DFT results

Q: What does r2SCAN+rVV10 give for a single Sn adatom on bare WC(0001), ending in W?
A: The nearest-neighbor W distance at the lowest-energy site is 2.79 Å, the Δz from the clean surface's topmost atom, at the most stable binding site is 2.32 Å, the Bader charge q in the most favorable site is 0.00 e and the abs(μ$_{spin}$) on the adatom (Hirshfeld, lowest site) is 0.25 μ_B.

Task: estimate the r2SCAN+rVV10 result for a single Ag atom adsorbed on the W(110) surface at a biaxial tensile strain of 3%.
Answer: shortest interatomic distance to W at the top of the lowest hopping barrier 2.69 Å, Δz from the clean surface's topmost atom, at the saddle point of the hop with the lowest activation energy 2.25 Å, Bader charge at the transition state of the lowest-barrier hop -0.19 e and adatom spin moment magnitude (Hirshfeld) at the lowest-barrier hopping saddle point 0.00 μ_B